{"formula": "α-quartz SiO₂", "case": "Hf-Sn pair (Hf(Si)–Sn(Si)), charge -1, spin 1/2, about C1 symmetry, nucleus: Hf with 4 O at 1.87 to 1.94 Å, part of the defect, 3.49 Å from the atom with the most spin", "xc": "hybrid DFT (HSE06)", "remark": "a lower, rearranged state exists; the isotropic part lacks core polarization", "isotropic ¹⁷⁷Hf hyperfine coupling a [MHz]": 7.10, "axial ¹⁷⁷Hf hyperfine coupling b (A∥ = a + 2b) [MHz]": 0.23}
{"formula": "monoclinic HfO2", "sg": "P21/c", "case": "F on O's site next to Zr on Hf's site, charge 0, spin 1/2, on the O site with 3 Hf at a mean 2.08 Å, about C1 symmetry, nucleus: Hf with 7 O at 2.05 to 2.28 Å, 3.57 Å from the atom with the most spin", "xc": "PBEsol on HSE06 geometries", "remark": "hardly checked against measurements for such a metal; the isotropic part lacks core polarization", "isotropic ¹⁷⁷Hf hyperfine coupling a [MHz]": 5.62, "axial ¹⁷⁷Hf hyperfine coupling b (A∥ = a + 2b) [MHz]": 0.43}
{"formula": "AlN", "case": "Ga-Hf pair (Ga(Al)–Hf(Al)), charge 0, spin 1/2, about C1 symmetry, nucleus: Hf with 5 N at 2.02 to 2.94 Å, part of the defect and with the most spin", "xc": "r²SCAN on HSE06 geometries", "remark": "hardly checked against measurements for such a metal; the orbital term is left out, and may be large; the isotropic part lacks core polarization", "isotropic ¹⁷⁷Hf hyperfine coupling a [MHz]": 133, "axial ¹⁷⁷Hf hyperfine coupling b (A∥ = a + 2b) [MHz]": 24.2}
{"formula": "θ-Al₂O₃", "case": "Hf-Mg pair (Hf(Al)–Mg(Al)), charge +1, spin 1/2, on the Al site with 6 O at a mean 1.93 Å and the Al site with 6 O at a mean 1.93 Å, about C1 symmetry, nucleus: Hf with 6 O at 1.96 to 2.16 Å, part of the defect, 4.69 Å from the atom with the most spin", "xc": "PBEsol on HSE06 geometries", "remark": "HSE06, which gave the structure, may spread the hole too far; the isotropic part lacks core polarization", "isotropic ¹⁷⁷Hf hyperfine coupling a [MHz]": -0.34, "axial ¹⁷⁷Hf hyperfine coupling b (A∥ = a + 2b) [MHz]": 0.03}
{"formula": "ordered Hf₀.₅Zr₀.₅O₂", "sg": "Pc", "case": "Ta-H pair (Ta(Hf)–Hᵢ), polar orthorhombic phase, Hf and Zr in alternate (001) planes, charge +1, spin 1/2, about C1 symmetry, nucleus: Hf with 7 O at 2.08 to 2.21 Å and 1 H at 2.44 Å, 3.85 Å from the atom with the most spin", "xc": "DD-PBE0 on HSE06 geometries", "remark": "hardly checked against measurements for such a metal; this charge is never the stable one; the isotropic part lacks core polarization", "isotropic ¹⁷⁷Hf hyperfine coupling a [MHz]": 3.75, "axial ¹⁷⁷Hf hyperfine coupling b (A∥ = a + 2b) [MHz]": 0.40}
{"formula": "HfSiO₄", "sg": "I4₁/amd", "case": "Sc at the Hf position, charge +1, spin 1, about C1 symmetry, nucleus: Hf with 8 O at 2.06 to 2.28 Å, 4.07 Å from the atom with the most spin", "xc": "hybrid DFT (HSE06)", "remark": "a lower, rearranged state exists; the isotropic part lacks core polarization", "isotropic ¹⁷⁷Hf hyperfine coupling a [MHz]": -8.94, "axial ¹⁷⁷Hf hyperfine coupling b (A∥ = a + 2b) [MHz]": -0.33}
{"formula": "hexagonal La₂O₃", "case": "Hf-vacancy pair (Hf(La)–V(O)), charge 0, spin 1/2, on the O site with 4 La at a mean 2.39 Å, about Cs symmetry, nucleus: Hf with 4 O at 2.04 to 2.19 Å, part of the defect, 3.49 Å from the atom with the most spin", "xc": "r²SCAN on HSE06 geometries", "remark": "hardly checked against measurements for such a metal; this charge is never the stable one; the isotropic part lacks core polarization", "isotropic ¹⁷⁷Hf hyperfine coupling a [MHz]": -148, "axial ¹⁷⁷Hf hyperfine coupling b (A∥ = a + 2b) [MHz]": 2.81}
{"formula": "monoclinic ZrO2", "sg": "P21/c", "case": "Ge on Zr's site next to Hf on Zr's site, charge +1, spin 1/2, about C1 symmetry, nucleus: Hf with 7 O at 2.02 to 2.26 Å, part of the defect, 2.13 Å from the atom with the most spin", "xc": "PBEsol on HSE06 geometries", "remark": "the isotropic part lacks core polarization", "isotropic ¹⁷⁷Hf hyperfine coupling a [MHz]": -15.8, "axial ¹⁷⁷Hf hyperfine coupling b (A∥ = a + 2b) [MHz]": -0.61}